Calculated properties

cubic Cd4F3H5 (space group P-43m, #215) by PBE+D3 => hole conductivity effective mass (directional harmonic mean) 0.440 mₑ
monoclinic Br6CdNi2 (space group C2/m, #12) by DFT (LDA) => hole conductivity effective mass (directional harmonic mean) 1.396 mₑ, maximum spin magnetic moment on a single atom 1.329 μB
monoclinic MoSSe (space group C2/m, #12), freestanding sheet, 1 layer by BLYP => hole conductivity effective mass (directional harmonic mean) 0.670 mₑ
monoclinic Ge2O6Ti (space group C2, #5) by LAK (remark: doubtful) => hole conductivity effective mass (directional harmonic mean) 4.008 mₑ
rhombohedral GeSb2Se2Te2 (space group R3m, #160) by r²SCAN+rVV10 => hole conductivity effective mass (directional harmonic mean) 0.932 mₑ
Ba3SrF8 (space group Pm-3m) by DFT-PBE => hole conductivity effective mass (directional harmonic mean) 3.237 mₑ
monoclinic BiSbTe3 (space group P2/m, #10), freestanding sheet, 1 layer by PBEsol+D3(BJ) (remark: doubtful) => hole conductivity effective mass (directional harmonic mean) 0.262 mₑ
monoclinic Ge2O8SiZr (space group Pm, #6) by DFT-r2SCAN => hole conductivity effective mass (directional harmonic mean) 1.581 mₑ